First-principles data

Calculations on Nb6MoMn (Cmmm) with LAK yield an electronic DOS in a window of about ±0.4 eV centered on the Fermi energy of 0.848 states/eV per atom.
With r2SCAN, we obtain for TaVRh₆ (P4/mmm) an a-axis lattice constant of 5.411 angstrom and a c-axis lattice parameter of 3.812 angstrom.
Calculations on a (010)-oriented film of TiNi₅ (about 10 Å thick, with Pd for the outermost Ni) with r2SCAN yield a work function Φ of 4.61 eV.
Calculations on Ta₂NiSi₂ (C2/m) with PBEsol+DMFT yield a highest long-lived on-site d-electron moment in the paramagnetic (PM) phase of 0.016 μB, a maximum equal-time d-shell moment of 0.966 μB and a quasiparticle mass enhancement of 1.035.
Calculations on a (100) slab of LaRhGeO (P4/nmm) (4.1 Å film) with PBEsol (remark: doubtful: the k-points may have missed a band edge, or a crossing of bands) yield an ionization potential of 4.32 eV.
Calculations on ordered Sr₀.₅Ca₀.₅O₂ (C2/m) with SevenNet-0+D3(BJ) (machine-learned potential) yield a K0 of 83 GPa.
With PBEsol, we obtain for PtPdNi₂ (R-3m) a softest optical mode frequency at q = 0 (negative if unstable) of 35.30 cm-1.
Calculations on a P-on-Te substitution (next to 2 Pt and 1 Sn) in SnPtS₂Te₂ (Imm2) (1 in 8) with r2SCAN yield an a-axis lattice constant of 7.444 angstrom, a lattice parameter b of 7.995 angstrom, a c-axis lattice parameter of 10.56 angstrom, an average distance from the dopant site to its 3 nearest neighbors of 2.445 angstrom and an atomic volume change ΔΩ/Ω0 of -1.891 %.
With AM05, we obtain for LaRhAsF (P4/nmm) (remark: doubtful: the average over energy may be far from the value at the Fermi level itself, and can even change the other way) an electronic DOS in a window of about ±0.2 eV centered on the Fermi energy of 0.490 states/eV per atom.
With r²SCAN+D3(BJ), we obtain for a (100) slab of Y₃Ge₂ (P4/mbm) (11.3 Å film) a surface energy of 1.53 J/m².
With HSE06, we obtain for Be₃HgTeS₃ (R3m) a calculated energy gap of 1.81 eV.
With r2SCAN, we obtain for Cu substituting for Ir in W3Mo3RuIr (R3) (1 in 4) an electronic DOS in a window of about ±0.4 eV centered on the Fermi energy of 0.922 states/eV per atom.
With optPBE-vdW, we obtain for a (100)-oriented film of SrMnSi (about 10 Å thick (on the ordered crystal's own axes), with La for the outermost Sr) (remark: doubtful) a work function Φ of 3.31 eV.
Calculations on a (110) slab of Nb₂FePd (P4/mmm) (6.0 Å film) with HSE06 yield an electronic DOS in a window of about ±0.2 eV centered on the Fermi energy of 0.545 states/eV per atom.
Calculations on an I-on-Te substitution (next to 2 In, 1 La and 3 Sr) in Sr₂LaInTe₄ (P2/m) (1 in 16) with HSE06 yield a calculated widest band gap in the vicinity of the Fermi level of 0.587 eV and a calculated ε(lowest unoccupied) − ε(highest occupied) of 0.000 eV.
Calculations on a (010) slab of Ga₂SeTe₂ (Cc) (10.5 Å film) with LDA yield an EA of 4.50 eV.
Calculations on RuRh₂Co (P4/mmm) with MACE-MPA-0 (machine-learned potential) yield an arithmetic mean of the Voigt and Reuss shear moduli of 146.8 GPa, an E_Hill of 373.9 GPa, an elastic stiffness coefficient c11 of 505.4 GPa, an elastic stiffness coefficient c12 of 115.8 GPa, an elastic stiffness coefficient c13 of 208.4 GPa and an elastic stiffness coefficient c33 of 402.7 GPa.
With SCAN+rVV10, we obtain for TiMo3 (Fm-3m) an electronic DOS in a window of about ±0.2 eV centered on the Fermi energy of 0.783 states/eV per atom and a mean magnitude of the group velocity on the Fermi surface of 5.730 10⁵ m/s.
Calculations on a (110) slab of Ca₄ZnO₅ (I4) (10.4 Å film) with MS1 yield an ionization potential of 3.49 eV.
With PBEsol+SOC, we obtain for TiAu₂Al (P4/mmm) an electronic DOS in a window of about ±0.2 eV centered on the Fermi energy of 0.617 states/eV per atom, a largest single-site spin moment (m_max) of 0.659 μB and a largest single-atom μ_orb (magnitude) of 0.013 μB.
Calculations on SrMg₂Rh (Cmcm) with PBEsol+DMFT yield a calculated energy gap of 0.00 eV.
With PBEsol, we obtain for Bi3As5Se12 (Pm) an atomic volume of 25.8 Å3/atom.
With HSE06, we obtain for a (311) slab of fluorite-type PtIn₂ (7.7 Å film) a calculated energy gap of 0.00 eV.
With HSE06, we obtain for In substituting for Si in HfGe2Si3N8 (R-3m) (1 in 6) (remark: doubtful: it includes the strain energy of another functional's geometry) a substitutional energy of 5.88 eV.